DFT results

SrMg2PtSi (I4mm) / PET-OMat-S (machine-learned potential) / bulk modulus: 57 GPa
Al6As5Se (C2/m, monoclinic) / PBEsol / bulk modulus: 88 GPa
AlNb4SiC2 (P-6m2, hexagonal) / PBEsol / bulk modulus: 198 GPa
V2ZrTe6 (C2/m, monoclinic) / rVV10 / bulk modulus: 34 GPa
ReMo2S5Te (Cm, monoclinic) / rVV10 / bulk modulus: 47 GPa
Ba8Ir4AlGa3 (R3m) / PBEsol / bulk modulus: 18 GPa
Zn2Cd3S2Se3 (R3m, rhombohedral) / Stillinger-Weber (force field) / bulk modulus: 66 GPa
Nb2Ta9 (C2/m, monoclinic) / PBEsol / bulk modulus: 203 GPa
Al2GaInB2P6 (P1, triclinic) / PET-OMat-S (machine-learned potential) / bulk modulus: 92 GPa
In2Ag6Au (C2/m, monoclinic) / PET-OMat-S (machine-learned potential) / bulk modulus: 86 GPa
SnZn2Se3S (Cm, monoclinic) / PET-MAD-S 1.6 (machine-learned potential) / bulk modulus: 44 GPa
rutile MgF2 / GAM / bulk modulus: 94 GPa [experiment: bulk modulus 99.63 GPa (rutile, single crystal, 298 K, isothermal, Hill average from single-crystal constants, ultrasonic pulse)]
SnMgK2Te4 (I-42m, tetragonal) / PET-OMat-S+D3(BJ) (machine-learned potential) / bulk modulus: 21 GPa
Cu3AgO4 (Fmmm) / SevenNet-0 (machine-learned potential) / bulk modulus: 128 GPa
Al3Co3Nb2TaLi3 (Imm2, orthorhombic) / HSE06 / bulk modulus: 165 GPa
ScY5N6 (C2/m, monoclinic) / PET-MAD-S 1.6 (machine-learned potential) / bulk modulus: 150 GPa
PtFeTa4 (P4/mcc, tetragonal) / EAM (force field) / bulk modulus: 161 GPa
CaMg5Sn6 (C2/m) / PBEsol / bulk modulus: 48 GPa
Cu2NbZr3 (P4/mmm, tetragonal) / PET-MAD-S 1.6 (machine-learned potential) / bulk modulus: 107 GPa
Ni15PtCo4 (P4/mmm, tetragonal) / PBEsol / bulk modulus: 233 GPa
La4Pd4ZnSn3 (Pm) / PBEsol / bulk modulus: 85 GPa
AuPt2Ru (R-3m, rhombohedral) / PBEsol / bulk modulus: 260 GPa
Rh2Nb2AsP (P21/m, monoclinic) / r2SCAN / bulk modulus: 223 GPa
LiKSe (P4/nmm, tetragonal) / PBEsol / bulk modulus: 26 GPa
VGaO4 (Cmcm, orthorhombic) / CHGNet 0.3.0 (machine-learned potential) / bulk modulus: 69 GPa
Co3Si2Ge2 (Cm, monoclinic) / SevenNet-0 (machine-learned potential) / bulk modulus: 138 GPa
CaPb4S5 (Immm) / PET-OMat-S (machine-learned potential) / bulk modulus: 54 GPa
RhCa2F8 (C2/m, monoclinic) / SevenNet-l3i5 (machine-learned potential) / bulk modulus: 61 GPa
VTiZr2C4 (R3m, rhombohedral) / PET-MAD-S 1.6 (machine-learned potential) / bulk modulus: 229 GPa
Sn2AlPd6 (P-62m, hexagonal) / PBEsol / bulk modulus: 154 GPa
Rb2InBiBr4Cl2 (P1) / PET-MAD-S 1.6 (machine-learned potential) / bulk modulus: 12 GPa
MgLaCuAsP (Cm) / PET-MAD-S 1.6 (machine-learned potential) / bulk modulus: 69 GPa